Simulation summary

compound & case & method & result \\
\hline
reaction intermediate of Ti(CH$_3$)$_2$Cl$_2$ + Al(CH$_3$)$_3$ → Ti(CH$_3$)$_3$Cl + Al(CH$_3$)$_2$Cl (ligand exchange, gas phase) & singlet, with both the old and the new bonds & ωB97X-D3(BJ) & Ti-Cl bond length (bond that breaks during the reaction) 2.49 Å; Mayer bond index of the Ti-Cl bond that the reaction cleaves 0.56; Al-C bond length (bond that breaks during the reaction) 2.06 Å; Mayer bond index of the Al-C bond that the reaction cleaves 0.66; separation of the titanium and carbon atoms between which the reaction forms a bond 2.39 Å; Mayer bond order of the Ti–C bond formed in the reaction 0.53 \\
entrance-channel complex of the gas-phase Ti(NH$_2$)$_2$Cl$_2$ + NH$_3$ → Ti(NH$_2$)$_3$Cl + HCl protolysis & singlet & ωB97X-D3(BJ) & Ti-Cl bond length (bond that breaks during the reaction) 2.27 Å; Mayer bond index of the Ti-Cl bond that the reaction cleaves 0.96; H-N bond length (bond that breaks during the reaction) 1.02 Å; Mayer bond index of the H-N bond that the reaction cleaves 0.97; separation of the titanium and nitrogen atoms between which the reaction forms a bond 2.33 Å; Mayer bond order of the Ti–N bond formed in the reaction 0.33 \\
gas-phase conversion of Ti(CH$_3$)Cl$_3$ to Ti(CH$_3$)Cl$_2$I via protonolysis by HI with release of HCl & - & ωB97X-D3(BJ) & d(Ti-Cl) for the reacting bond of reactant 1 2.17 Å; Ti-Cl Mayer BO (reacting bond, reactant 1) 1.15; Ti Hirshfeld charge (first reactant) 0.45 e; H–I bond length (reacting bond, second reactant) 1.61 Å; Mayer bond order (MBO) of the reactive H–I bond in the second reactant 0.99 \\
gas-phase ligand exchange TiHCpCl2 + AlH3 → TiH2CpCl + AlH2Cl & - & ωB97X-D3(BJ) & d(Ti-Cl) for the reacting bond of reactant 1 2.21 Å; Ti-Cl Mayer BO (reacting bond, reactant 1) 1.11; Ti Hirshfeld charge (first reactant) 0.33 e; Al–H bond length (reacting bond, second reactant) 1.59 Å; Mayer bond order (MBO) of the reactive Al–H bond in the second reactant 0.95; Hirshfeld charge on Al in the second reactant 0.49 e \\
the reactant complex of the gas-phase abstraction TiCpCl3 + GeH3 → TiCpCl2 + GeH3Cl & doublet & ωB97X-D3(BJ) & Ti-Cl bond length (bond that breaks during the reaction) 2.21 Å; Mayer bond index of the Ti-Cl bond that the reaction cleaves 1.10; separation of the germanium and chlorine atoms between which the reaction forms a bond 3.51 Å; Mayer bond order of the Ge–Cl bond formed in the reaction 0.03 \\